hafnon (hafnium silicate), vacancy–phosphorus defect pair (V_Hf–P_Si), charge -3, atom: O with 1 Si at 1.58 Å and 1 Hf at 2.05 Å, 2.2 Å from the defect by r2SCAN ΔSCF (remark: such values missed their lab check) => binding-energy shift of the O 1s photoemission peak from its position in the defect-free material -2.17 eV, initial-state term of ΔEB(O 1s) (defective minus perfect crystal) -2.21 eV, final-state term of the O 1s CLS (referenced to the defect-free bulk) 0.04 eV
amorphous silicon oxycarbide with 9% C and no H (modelled as Si42C10O64), reaction Si-O + CH3OH → Si-OCH3 + H-O of one molecule with one Si-O bond, at one 1.67 Å bond picked for a low transition state, with the attacked Si bonded to 4 O, and the leaving O to 2 Si at an angle of 133° to the bond by PBE0-D3(BJ) on r2SCAN+rVV10 geometries (remark: not checked against measurements; the glass is a bond-switching model; other bonds change too) => reactant complex energy with respect to the isolated molecule and the empty glass -0.90 eV
wurtzite zinc oxide, rhodium atom occupying a zinc lattice site (Rh_Zn), neutral, 3 unpaired electrons, averaged over directions by PBEsol (partly with r2SCAN force constants) + T-matrix and Boltzmann transport (remark: the same calculation in r2SCAN missed its lab check; leaves out scattering by the defect's spin or reorientation) => κ_lat(300 K) at a defect concentration of 1×10¹⁷ cm⁻³ 46.3 W/m-K, 300 K lattice thermal conductivity at a defect density of 1E18 cm-3 45.5 W/m-K, lattice heat conductivity for 1 × 10¹⁹ defects per cubic centimeter at room temperature 41.1 W/m-K, lattice thermal conductivity (LTC) with 1 × 10^20 defects/cm^3 at room temperature 28.5 W/m-K, κL at room temperature with 1 × 10²¹ defects/cm³ 12.0 W/m-K
non-crystalline HfO₂ with 6.7 F atoms per square nanometre, ligand transfer F* + GaCl3 → Cl* + GaFCl2, which hands Cl to a top Hf atom (originally bonded to 5 F and 1 O), 1.19 nm² cell by ωB97M-V//r2SCAN+rVV10 (remark: not checked against measurements; one patch of a glass that a learned potential made; the surface is metastable, as it has a lower form) => most strongly bound state energy found, relative to the isolated reactants -1.77 eV, ΔE_rxn from the most strongly bound state found to the separated products 2.36 eV